crystal & space group & functional & formation energy [eV per atom] \\
\hline
La₆CoIr₂Pd & R3, no. 146 & r2SCAN meta-GGA & -0.51 \\
PbAcTaO₆ & P3̄1c, no. 163 & r2SCAN meta-GGA & -2.60 \\
Cs₃HoSb₂ & Ibam, no. 72 & r2SCAN+rVV10 & -0.82 \\
C₂₉H₃₅NO₆ & P1, no. 1 & r2SCAN+rVV10 & -0.22 \\
ScHf₅N₃ & C2/m, no. 12 & r2SCAN meta-GGA & -1.35 \\
CuOsF₆ & P3̄1c, no. 163 & r2SCAN meta-GGA & -1.86 \\
ordered BaIn₀.₅Ga₃.₅ & P4̄m2, no. 115 & r2SCAN meta-GGA & -0.50 \\
CaMgNi & Pnma, no. 62 & r2SCAN meta-GGA & -0.07 \\
Rb₂B₂Se₇ & C2/c, no. 15 & r2SCAN+rVV10 & -0.62 \\
C₁₂H₁₄O₄S & P2₁, no. 4 & r2SCAN+rVV10 & -0.28 \\
C22H26Br2N2O2 & P-1 & r2SCAN+rVV10 & -0.13 \\
ReBrCl₃ & C2/m, no. 12 & r2SCAN+rVV10 & -0.77 \\